Calculated properties

Task: estimate the r2SCAN+rVV10 result for the (041) surface plane of NiTaS5 (Cmcm, orthorhombic) (S-terminated, with S (out of NiS2), TaS and S beneath).
Answer: electron work function 6.2 eV

Task: estimate the r2SCAN+U result for Ni2AlO4 (Fd-3m).
Answer: nearest-neighbour Al–O distance 1.79 angstrom and nearest-neighbour Ni–O distance 2.01 angstrom

Q: What does r2SCAN give for the (201) surface plane of TaTi3C4 (Cmmm, orthorhombic) (TaTi3C4-terminated, with TaTi3C4 beneath)?
A: The outward relaxation of surface C atoms relative to the slab center is 0.02 angstrom, the outward relaxation of surface Ti atoms relative to the slab center is -0.11 angstrom and the outward relaxation of surface Ta atoms relative to the slab center is -0.11 angstrom.

Q: What does r2SCAN give for the (011) surface plane of Ce3Li4Ge4 (Immm, orthorhombic) (LiCe-terminated, with Ge beneath)?
A: The site-projected magnetic moment of the outermost Ce atoms is 0.95 Bohr magnetons.

Q: What does r2SCAN+rVV10 give for the (011) surface plane of Sb2S6O21 (P-1, triclinic) (terminated by 2 O, with O beneath, from the bulk band edges)?
A: The electron affinity (EA) is 3.8 eV.

Task: estimate the r2SCAN with HSE06 band edges result for an oxygen vacancy (V_{O}) in lutetium aluminum garnet (LuAG) (in the growth that favours it most) (remark: further charges may be stable).
Answer: ΔEf(q = +2) with the Fermi energy at the VBM -5.97 eV, ΔEf(q = +1) with the Fermi energy at the VBM -2.54 eV and ΔEf(q = 0) with the Fermi energy at the VBM 1.39 eV

Q: What does r2SCAN+rVV10 give for the (001) surface plane of CoTb6Te2 (Pmc21, orthorhombic) (Tb-terminated, with Tb and Tb beneath)?
A: The electron work function is 3.4 eV.

Task: estimate the r2SCAN+rVV10 result for the (10-1) surface plane of LaCa2SrTe4 (P2/m, monoclinic) (CaLaTe2-terminated, with SrCaTe2 beneath).
Answer: electron work function 2.5 eV